Computed values

compound & space group & case & theory & density of states within about 0.2 eV of the Fermi energy [states/eV per atom] & average Fermi velocity [10⁵ m/s] & polarization-averaged intraband plasma energy [eV] & free-carrier plasma energy in the ab plane [eV] & intraband plasma frequency ω$_p$ (E ∥ c) [eV] & ⟨ρλ⟩ (orientational average) [10⁻¹⁶ Ω m²] \\
\hline
TiCoAgCu & P4mm & at 8 GPa & r²SCAN & 0.848 & 2.364 & 3.789 & 4.032 & 3.250 & 10.83 \\